First-principles data

hexagonal molybdenum monophosphide (P$\bar{6}$m2), free-standing (0001) nanofilm (thickness 0.48 nm), 3 atomic layers, both faces P-terminated, 300 K, current along [1-100] by RPBE on rescaled r2SCAN geometries (remark: not checked against measurements; a lower magnetic state may have been missed) => ballistic conductance per width G/W at -0.2 eV relative to the Fermi level 8.02 G₀/nm, ballistic conductance per width G/W at -0.1 eV relative to the Fermi level 7.69 G₀/nm, ballistic conductance per width G/W at +0.1 eV relative to the Fermi level 7.88 G₀/nm, ballistic conductance per width G/W at +0.2 eV relative to the Fermi level 8.00 G₀/nm
tetragonal copper dialuminide (I4/mcm), free-standing (101) nanofilm (thickness 1.12 nm), 18 atomic layers, both faces Al-terminated and cut 0.34 Å above the next Cu layer, 300 K, current along [1-1-1] by DFT-r2SCAN (remark: not checked against measurements; partly reconstructed from the ideal cut) => Sharvin conductance per unit width 7.86 G₀/nm, ballistic Landauer conductance per cross-sectional area G/A 0.542 ×10¹⁵ S/m², ballistic conductance per unit area relative to bulk 0.568, fraction of bulk conductivity at the same constant scattering time 0.399
hexagonal osmium (P6$_{3}$/mmc), free-standing (0001) nanofilm (thickness 3.02 nm), 14 atomic layers, 300 K, current along [1-100] by RPBE on rescaled r2SCAN geometries (remark: not checked against measurements) => ballistic conductance per width G/W at -0.2 eV relative to the Fermi level 48.2 G₀/nm, ballistic conductance per width G/W at -0.1 eV relative to the Fermi level 46.5 G₀/nm, ballistic conductance per width G/W at +0.1 eV relative to the Fermi level 47.6 G₀/nm, ballistic conductance per width G/W at +0.2 eV relative to the Fermi level 48.7 G₀/nm
NiSi2 (Fm-3m), free-standing 0.62 nm thick (111) film, 6 atomic layers, both faces Si-terminated and cut 0.78 Å above the next Ni layer, with 8 H atoms/nm² adsorbed in an ordered layer on the top face, 300 K, current along [10-1] by RPBE on rescaled r2SCAN geometries (remark: not checked against measurements) => ballistic conductance per width G/W at -0.2 eV relative to the Fermi level 6.52 G₀/nm, ballistic conductance per width G/W at -0.1 eV relative to the Fermi level 5.78 G₀/nm, ballistic conductance per width G/W at +0.1 eV relative to the Fermi level 3.74 G₀/nm, ballistic conductance per width G/W at +0.2 eV relative to the Fermi level 3.11 G₀/nm
hexagonal cobalt metal (P6$_{3}$/mmc), free-standing (0001) nanofilm (thickness 2.97 nm), 15 atomic layers, 300 K, current along [11-20] by RPBE on rescaled PBEsol geometries (remark: not checked against measurements) => Sharvin conductance per unit width 42.3 G₀/nm, ballistic Landauer conductance per cross-sectional area G/A 1.08 ×10¹⁵ S/m², ballistic conductance per unit area relative to bulk 1.01, fraction of bulk conductivity at the same constant scattering time 1.02, percentage of ballistic conductance carried by majority-spin electrons 46 %
cubic scandium trialuminide (Pm$\bar{3}$m), free-standing (110) nanofilm (thickness 0.72 nm), 5 atomic layers, both faces Al-terminated, with 4.2 O atoms/nm² adsorbed in an ordered layer on the top face, 300 K, current along [1-10] by PBEsol on rescaled r2SCAN geometries (remark: not checked against measurements) => Sharvin conductance per unit width 2.68 G₀/nm, ballistic Landauer conductance per cross-sectional area G/A 0.288 ×10¹⁵ S/m², ballistic conductance per unit area relative to bulk 0.500, fraction of bulk conductivity at the same constant scattering time 0.210, fraction of the adsorbate-free film's ballistic conductance along the same lattice direction 0.437
cubic AlIr (Pm$\bar{3}$m), free-standing (111) nanofilm (thickness 3.03 nm), 35 atomic layers, both faces Al-terminated, 300 K, current along [1-21] by PBEsol on rescaled r2SCAN geometries (remark: not checked against measurements) => ballistic conductance per width G/W at -0.2 eV relative to the Fermi level 13.9 G₀/nm, ballistic conductance per width G/W at -0.1 eV relative to the Fermi level 12.2 G₀/nm, ballistic conductance per width G/W at +0.1 eV relative to the Fermi level 11.8 G₀/nm, ballistic conductance per width G/W at +0.2 eV relative to the Fermi level 11.9 G₀/nm
cubic copper (Fm$\bar{3}$m), free-standing (100) nanofilm (thickness 0.72 nm), 4 atomic layers, with 7.8 N atoms/nm² adsorbed in an ordered layer on the top face, 300 K, current along [011] by RPBE on rescaled r2SCAN geometries (remark: not checked against measurements) => Sharvin conductance per unit width 4.62 G₀/nm, ballistic Landauer conductance per cross-sectional area G/A 0.487 ×10¹⁵ S/m², ballistic conductance per unit area relative to bulk 0.436, fraction of bulk conductivity at the same constant scattering time 0.327, fraction of the adsorbate-free film's ballistic conductance along the same lattice direction 0.432
cubic titanium(III) nitride (Fm$\bar{3}$m), free-standing (110) nanofilm (thickness 1.8 nm), 12 atomic layers, 300 K, current along [001] by DFT-r2SCAN (remark: not checked against measurements; magnetic here, unlike the bulk, perhaps spuriously; functionals differ widely on its moments) => ballistic conductance per width G/W at -0.2 eV relative to the Fermi level 21.1 G₀/nm, ballistic conductance per width G/W at -0.1 eV relative to the Fermi level 21.8 G₀/nm, ballistic conductance per width G/W at +0.1 eV relative to the Fermi level 23.5 G₀/nm, ballistic conductance per width G/W at +0.2 eV relative to the Fermi level 24.3 G₀/nm
cubic iridium (Fm$\bar{3}$m), free-standing (111) nanofilm (thickness 0.89 nm), 4 atomic layers, 300 K, current along [1-21] by PBEsol + non-self-consistent spin-orbit coupling on rescaled r2SCAN geometries (remark: not checked against measurements) => Sharvin conductance per unit width 17.1 G₀/nm, ballistic Landauer conductance per cross-sectional area G/A 1.49 ×10¹⁵ S/m², ballistic conductance per unit area relative to bulk 0.778, fraction of bulk conductivity at the same constant scattering time 0.602
hexagonal elemental ruthenium (P6$_{3}$/mmc), free-standing (0001) nanofilm (thickness 1.07 nm), 5 atomic layers, with 7.9 F atoms/nm² adsorbed in an ordered layer on the top face, 300 K, current along [1-100] by DFT-r2SCAN (remark: not checked against measurements) => Sharvin conductance per unit width 20.2 G₀/nm, ballistic Landauer conductance per cross-sectional area G/A 1.47 ×10¹⁵ S/m², ballistic conductance per unit area relative to bulk 1.05, fraction of bulk conductivity at the same constant scattering time 0.785, fraction of the adsorbate-free film's ballistic conductance along the same lattice direction 0.847
cubic nickel monoaluminide (Pm$\bar{3}$m), free-standing (110) nanofilm (thickness 0.4 nm), 2 atomic layers, 300 K, current along [001] by PBEsol on rescaled r2SCAN geometries (remark: not checked against measurements) => Sharvin conductance per unit width 7.18 G₀/nm, ballistic Landauer conductance per cross-sectional area G/A 1.37 ×10¹⁵ S/m², ballistic conductance per unit area relative to bulk 1.38, fraction of bulk conductivity at the same constant scattering time 0.883